We ran HSE06 on a (100) slab of cadmium mercury zinc selenide (CdHg2Zn2Se5) [I-4m2, tetragonal] (6.3 Å thick film) and found that its computed band gap is 1.86 eV.